DFT results

Q: What does r²SCAN+U give for monoclinic sodium manganese(III) oxide?
A: The CBM effective mass is 1.90 m₀.

Task: estimate the DFT-r2SCAN result for Y₂AgSi in Amm2.
Answer: elastic tensor component C44 37.2 GPa, elastic tensor component C55 56.2 GPa and elastic tensor component C66 62.8 GPa